DFT results

HSE run on HfCoSi in R-3m finished: calculated energy gap = 0.00 eV
GGA-PBEsol run on ordered Zr₀.₅Ti₀.₅TaV₂Ge₂ in Pmm2 finished: E_form = -0.56 eV per atom
r²SCAN run on MgNi₂Cl₆ in C2/m (remark: doubtful: it includes the strain energy of another functional's geometry) finished: E_form = -1.44 eV per atom
PET-OMAD-S (machine-learned potential) run on Ti₄P₅ in I4/m finished: E_form = -0.99 eV per atom
GGA-PBEsol run on Co₂Pd₃Fe in Pmm2, -1% uniaxial deformation along [001] finished: lattice parameter a = 2.656 Å, b = 3.619 Å, unit-cell edge length c = 8.045 Å, volumetric mass density = 10.58 g/cm³, average nearest-neighbor distance ⟨d_NN⟩ = 2.535 Å, shortest center-to-vertex distance in the Co coordination polyhedron = 2.494 Å
r²SCAN run on In2AlN2As in P3m1, +1% biaxial strain in the (0001) plane finished: atomic volume = 17.7 Å³ per atom
PET-OMat-S (machine-learned potential) run on ordered Cd₀.₆₂₅Mg₀.₃₇₅S₀.₈₇₅Te₀.₁₂₅ in Cm finished: bulk modulus K = 50 GPa
HISS run on LiAgAl2Se4 in I-4 finished: electron effective mass m* = 0.22 m_0
optB88-vdW run on Rb3NbSeTe3 in R3m finished: frequency of the lowest Γ-point optical mode (negative values denote imaginary frequencies) = 39.39 1/cm
HSE run on corundum-type Ga₂O₃, +2.4% biaxial strain parallel to (101̄0), zero out-of-plane strain finished: average nearest-neighbor distance ⟨d_NN⟩ = 1.946 Å, shortest center-to-vertex distance in the O coordination polyhedron = 1.941 Å, maximum first-shell O–neighbour separation r_max = 2.134 Å
r²SCAN+rVV10 run on Y₄Hf₃Si₃O₁₈ in Cm, lattice fixed to that of Y₄Hf₃Ti₃O₁₈ (remark: doubtful) finished: hole conductivity effective mass (directional harmonic mean) = 2.132 m_0
HSE run on GeC in R3m finished: calculated energy gap = 2.87 eV
AM05 run on Hf₂Ti₂Al₃ in P6/mmm finished: calculated energy gap = 0.00 eV
r²SCAN run on Fe₃Au₅CoNi in Pm, lattice fixed to that of Fe₃Pt₅CoNi finished: calculated energy gap = 0.00 eV
HSEsol run on ordered Mg₀.₅Zn₀.₅S in Pm finished: calculated energy gap = 3.63 eV
r²SCAN run on W2Mo2P5As3 in Cm, at 6 GPa finished: maximum first-shell As–neighbour separation r_max = 2.580 Å, volumetric strain = -3.149 %